DFT results

r²SCAN run on I2 stacking fault on (0 0 0 1) with displacement vector 1/3[1 0 -1 0] in hcp Ru (remark: not checked against measurements) finished: stacking fault energy = 0.675 J/m²
PBEsol run on extrinsic stacking fault on (1 1 1) with displacement vector 1/6[1 1 -2] on each of two planes in fcc Al (remark: not checked against measurements) finished: stacking fault energy = 0.115 J/m²
r²SCAN run on the superlattice intrinsic stacking fault on (1 1 1) with displacement vector 1/3[-1 -1 2] in L12 Al3Li (remark: not checked against measurements) finished: stacking fault energy = 0.111 J/m²